compound & symmetry & system & functional & remark & result \\
\hline
LiCrGe2O6 & C2/c & - & r²SCAN+U & - & theoretical E_gap 3.06 eV \\
BaCdO₂ & Pnma, #62 & - & HSE06, on the structure from r²SCAN, of the electrons alone, at long wavelengths & - & HSE06 refractive index 2.076; birefringence Δn calculated with HSE06 0.019 \\
CaB2C2 & I4/mcm & - & r²SCAN & - & magnetization M 0.00 μ_B/atom \\
CaSnP & P4/nmm & - & HSE & - & theoretical E_gap 0.00 eV \\
GaAl₄Sb₅ & I4̄, #82 & temperature: 300 & Boltzmann equation in the hybrid HSE06 & - & direction-averaged lattice thermal conductivity κ_lat at 300 K from the HSE06 phonon BTE 41.00 W/mK; lattice thermal conductivity along the least conductive direction at 300 K (BTE, HSE06) 39.90 W/mK; κL anisotropy (max/min) at 300 K from the HSE06 phonon BTE 1.04; HSE06 average phonon linewidth-to-frequency ratio at 300 K 0.3 %; coherence (tunnelling) conductivity normalised to total κL at 300 K (HSE06 + BTE) 0.20 % \\
LaIrO4 & P21/c & temperature: 300 & PET-OMat, anharmonic (SCPH), on a structure that the potential relaxed and DFT didn't & - & MLIP-based SCPH lowest static phonon frequency of the superlattice at 300 K 12 cm-1; SCPH static frequency of the lowest cell-doubling phonon at 300 K with an MLIP 12 cm-1; SCPH anharmonicity parameter σ at T = 300 K with quantum nuclear motion, using a machine-learning interatomic potential 0.24; vibrational contribution to the free energy at 300 K by SCPH with a machine-learned force field (MLFF) 23.2 meV atom⁻¹; SCPH stabilisation temperature with a machine-learned force field 100 K; anharmonicity score at 300 K for classical nuclei from SCPH with an ML potential 0.22 \\
α-Zr₂O(PO₄)₂ & - & - & r²SCAN & - & E_form -3.09 eV/atom \\
laihunite (Fe₃Si₂O₈) & - & - & r²SCAN+U & - & largest site-resolved magnetic moment 3.98 μ_B; saturation magnetic polarisation Js 0.00 T; energy of the lowest non-ferromagnetic order relative to the ferromagnetic state -69 meV per magnetic atom \\
Cu₂BeGeTe₄ & I4̄, #82 & - & r²SCAN & - & κL along a at 300 K (BTE, r2SCAN) 11.98 W/mK; component of the lattice thermal conductivity tensor along b at 300 K (DFT-r2SCAN, BTE) 11.98 W/mK; κph ∥ c (300 K, BTE, r2SCAN) 10.90 W/mK; Λ50 at 300 K (phonon BTE, r2SCAN) 158.2 nm; average lattice thermal conductivity κL at 300 K without isotope scattering (Boltzmann transport equation, r2SCAN) 11.96 W/mK; four-phonon contribution to the total scattering rate of heat-carrying phonons at 300 K (r2SCAN) 12.7 % \\
DyNi₂In & Pmma, #51 & - & r²SCAN+rVV10 & - & bulk modulus K 105 GPa \\
ThBiSb & P4/nmm & - & r²SCAN, for the best-conducting or the mean polarisation & above a zero of ε1 at 1.59 eV that is too damped to count & energy of the first plasmon for the polarisation of highest conductivity or averaged over polarisations 15.16 eV \\
ZrTeS & P3m1, #156 & - & HSE & without spin-orbit coupling & theoretical E_gap 0.05 eV \\